Simulation summary

Within DFT (PBEsol), RhCo3Ni2 (Amm2) (+2.4% biaxial strain in the (001) plane) (remark: doubtful) is found to have a strain energy of 15.03 meV atom⁻¹.